| Crystal | Space group | System | Method | Remark | Result |
|---|---|---|---|---|---|
| Al2O3/As-terminated In0.5Ga0.5As(001) | - | As atom (bonded to 2 Ga at 2.48 to 2.50 Å and 2 In at 2.62 to 2.63 Å; 9.7 Å into the In0.5Ga0.5As from the interface) in a stack | PBEsol ΔSCF on HSE06 geometries | atoms' shifts narrowly missed their lab check; one small model of the interface; the alloy is an ordered stand-in | As 3d core-level shift with respect to the mean binding energy in the In0.5Ga0.5As interior 0.01 eV; As 3d core-level shift in the initial-state approximation, referenced to the mean line inside the In0.5Ga0.5As 0.01 eV; total minus initial-state As 3d core-level shift (both relative to the mean line inside the In0.5Ga0.5As) 0.00 eV |
| pseudomorphic AlAs on GaAs(001) | - | mean line of the regular As atoms inside the AlAs in a stack | PBEsol ΔSCF on HSE06 geometries | one small model of the interface; includes this model's interface dipole | As 3d core-level shift with respect to the mean binding energy in the GaAs interior -0.09 eV |
| zinc-blende GaAs | F-43m | Hf on Ga's site, charge +1, atom: As with 3 Ga at 2.48 Å and 1 Hf at 2.57 Å, 2.6 Å from the defect | HSE06 ΔSCF on r2SCAN geometries | such values missed their lab check; one k-point can split like atoms by about 0.3 eV | As 3d core-electron binding energy shift (ΔCEBE) relative to the pristine lattice 0.14 eV |
| hexagonal gallium nitride | - | F at an interstitial site next to As at the N position, charge -1, atom: As with 4 Ga at 2.24 to 2.26 Å, part of the defect | PBEsol ΔSCF on r2SCAN geometries | such values missed their lab check | As 3d core-level binding energy shift relative to substitutional As on the Ga site in charge state +2 -5.02 eV |
| zinc-blende aluminum arsenide | - | As-on-Al antisite defect, charge 0, atom: As with 4 As at 2.59 to 2.61 Å, part of the defect | PBEsol ΔSCF on r2SCAN geometries | such values missed their lab check | As 3d core-electron binding energy shift (ΔCEBE) relative to the pristine lattice 0.91 eV |
| CuAu-I ordered In0.5Ga0.5As | - | As self-interstitial, In and Ga in alternate (001) planes (the real alloy is mostly random), charge +1, atom: As with 1 Ga at 2.33 Å and 2 As at 2.44 Å, part of the defect | HSE06 ΔSCF on r2SCAN geometries | such values missed their lab check; one k-point can split like atoms by about 0.3 eV | As 3d core-electron binding energy shift (ΔCEBE) relative to the pristine lattice 0.65 eV |
| 4H-silicon carbide | P63mc | N at the C position next to As at the Si position, 4H polytype, charge 0, on the Si site with 4 C at 1.88 to 1.89 Å and the C site with 4 Si at 1.88 to 1.90 Å, atom: As with 3 C at 1.96 to 1.98 Å, part of the defect | PBEsol ΔSCF on r2SCAN geometries | such values missed their lab check | As 3d core-level binding energy shift relative to substitutional As on the Si site in charge state +1 -1.99 eV |
| Al2O3/As-terminated GaAs(001) | - | As atom (bonded to 1 Al at 2.41 Å and 2 Ga at 2.42 to 2.43 Å; 0.7 Å into the GaAs from the interface) in a stack | r2SCAN ΔSCF on HSE06 geometries | atoms' shifts narrowly missed their lab check; one small model of the interface | As 3d core-level shift with respect to the mean binding energy in the GaAs interior -0.57 eV |
| bixbyite In2O3 | Ia-3 | As on O's site, charge +1, atom: As with 1 O at 1.88 Å and 3 In at 2.40 to 2.58 Å, part of the defect | r2SCAN ΔSCF | such values missed their lab check | As 3d core-level binding energy shift relative to substitutional As on the In site in charge state +2 -3.59 eV; initial-state contribution to the As 3d core-level shift relative to substitutional As on the In site in charge state +2 -3.51 eV; final-state relaxation contribution to the As 3d BE shift (reference: As on the In sublattice at charge +2) -0.08 eV |
| α-germanium | - | substitutional B next to substitutional As, at the measured lattice, charge 0, atom: As with 1 B at 2.18 Å and 3 Ge at 2.52 Å, part of the defect | HSE06 ΔSCF on r2SCAN geometries | such values missed their lab check; one k-point can split like atoms by about 0.3 eV | As 3d core-level binding energy shift relative to substitutional As on the Ge site in charge state +1 -0.21 eV |
| zinc-blende boron arsenide | - | As-on-B antisite defect, charge +2, atom: As with 4 As at 2.35 Å, part of the defect | r2SCAN ΔSCF | such values missed their lab check | As 3d core-electron binding energy shift (ΔCEBE) relative to the pristine lattice 1.74 eV; initial-state component of the arsenic 3d XPS chemical shift, referenced to the defect-free host 2.14 eV; final-state relaxation contribution to the As 3d BE shift from the perfect-lattice value -0.40 eV |
| c-silicon | - | substitutional Ga next to substitutional As, charge 0, atom: As with 3 Si at 2.40 Å and 1 Ga at 2.49 Å, part of the defect | HSE06 ΔSCF on r2SCAN geometries | such values missed their lab check; one k-point can split like atoms by about 0.3 eV | As 3d core-level binding energy shift relative to substitutional As on the Si site in charge state +1 -0.70 eV |
| Al2O3/In-terminated InAs(001) | - | As atom (bonded to 4 In at 2.67 to 2.91 Å; 1.7 Å into the InAs from the interface) in a stack | HSE06 ΔSCF | atoms' shifts narrowly missed their lab check; one small model of the interface | As 3d core-level shift with respect to the mean binding energy in the InAs interior 0.07 eV |